We ran optB88-vdW on ordered Sn0.25Ge0.75S0.5Se0.5 (space group Pm, no. 6) and found that its CBM effective mass is 0.38 m0.

We ran r2SCAN meta-GGA on TiO2 (space group P3221, no. 154) (+2.4% (11-20) biaxial strain, out-of-plane dimension fixed) (remark: doubtful) and found that its CBM effective mass is 1.13 m0. Experimentally, unstrained TiO2 (anatase, I41/amd) has an electron mass of 1 m_e (smallest effective mass, slightly oxygen-deficient).